Formula & Symmetry & System & Functional & Remark & Result \\
\hline
3R-MoS2 & R3m & Cu on Mo's site & HSE06 & - & minimum Cu–S interatomic distance in charge state 0 2.30 Å; off-center distance of the Cu dopant, charge state 0 0.41 Å; minimum Cu–S interatomic distance in charge state -1 2.29 Å; off-center distance of the Cu dopant, charge state -1 0.42 Å; minimum Cu–S interatomic distance in charge state -2 2.28 Å; off-center distance of the Cu dopant, charge state -2 0.55 Å \\
wurtzite CdS & P63mc & Cu on Cd's site & HSE06 & this charge state isn't settled & minimum Cu–S interatomic distance in charge state +2 2.25 Å; off-center distance of the Cu dopant, charge state +2 0.28 Å; minimum Cu–S interatomic distance in charge state 0 2.31 Å; off-center distance of the Cu dopant, charge state 0 0.01 Å; minimum Cu–S interatomic distance in charge state -1 2.35 Å; off-center distance of the Cu dopant, charge state -1 0.03 Å \\